First-principles data

crystal	functional	remark	electron barrier [eV]	hole barrier [eV]
cubic K2PtCl6(110) covered by CsCl-type TbZn(110)	r2SCAN+rVV10 with HSE06 band edges	this method failed a lab check: a barrier's change between two metals on one substrate; 4f levels left out	0.328	2.60